compound	symmetry	functional	bulk modulus [GPa]
La2Ir3Ge	R-3m	PBEsol	165
monoclinic BiCa2SbO6	C2/m	PBEsol	135
trigonal In6PAs2Sb3	P3m1	PET-MAD-S 1.6 (machine-learned potential)	49
hexagonal CdPt3	P-6m2	PBEsol	225
tetragonal GaHg2Ca3	P4/mmm	MACE-MPA-0 (machine-learned potential)	32
monoclinic InAlSc2YN5	Cm	PET-OMAD-S+D3(BJ) (machine-learned potential)	193
cubic InAu4La	F-43m	SOGGA	124
tetragonal MoNaLiO4	I-4	SevenNet-0 (machine-learned potential)	27
monoclinic Ga3InNAs3	Cm	PBEsol	74
rhombohedral SnInCuBa	R3m	PET-OMat-S (machine-learned potential)	38
BaScAl	P4/nmm	HSE06	31
orthorhombic SnPtS	Pca2_1	PET-MAD-S 1.6 (machine-learned potential)	115
orthorhombic Sc3SiTe2	Immm	PBEsol	73
MgZn3SeTe3	R3m	PBEsol	49
monoclinic ordered AuAlS0.5Se1.5	C2	PBEsol	40
tetragonal LuLiOS	P4/nmm	PET-MAD-S 1.6+D3(BJ) (machine-learned potential)	77
tetragonal AlGaPbS4	P4/nbm	PET-OMAD-S (machine-learned potential)	41
cubic In2NiPd	Fm-3m	HSE06	131
tetragonal CuInY	I4mm	PBEsol	74
orthorhombic Sn2GePb5	Cmm2	LDA	40
trigonal La3Sb2Te	P-3m1	PET-OMat-S (machine-learned potential)	52
Pd2AuIn4	C2/m	MACE-MPA-0 (machine-learned potential)	67
cubic TiNa2TeO6	Fm-3m	PBEsol	173
monoclinic In3PdSr2	Cm	PBEsol	48